Computed values

ωB97M-V//r2SCAN+rVV10 run on amorphous HfO2 with 6.7 OH/nm², reaction O-H* + GaMe3 → O-GaMe2* + CH4 (GaMe3 = trimethylgallium) at a full inhibitor layer of (dimethylamino)trimethylsilane (bound by SiMe3(NMe2) + H* → SiC3H9* + C2H7N; 2.5 per nm²), less one molecule per cell,, supercell area of 1.19 nm² (remark: not checked against measurements; one patch of a glass that a learned potential made) finished: apparent activation energy relative to the separated reactants = -0.60 eV, activation barrier relative to the adsorbed state = 0.53 eV, shift of the transition-state energy by the inhibitor, inhibited less uninhibited surface, each at its best site = -0.23 eV, reaction energy with the products still adsorbed, referenced to the separated reactants = -2.61 eV, E(separated products) − E(separated reactants) = -2.30 eV